Calculated properties

* Al₄InP₄Sb [R3m, No. 160], +1.5% uniaxial strain along [11-20]: LDA V/N 23 Å³/atom
* Sc₄As₃Se [Cmmm, No. 65]: vdW-DF-C09 (remark: doubtful: it includes the strain energy of another functional's geometry) formation energy from the elements -1.6 eV/atom
* AuCaSb [P6₃mc, No. 186]: GAM (remark: doubtful: this method may have relaxed the cell to another structure than the given one) compression modulus 41 GPa
* Co₂NbTaSi₂ [P-4m2, No. 115], +1.5% biaxial strain in the (001) plane, other dimensions held: PBEsol (remark: without LO-TO splitting) highest phonon wavenumber at q = 0 (without LO–TO splitting) 371 1/cm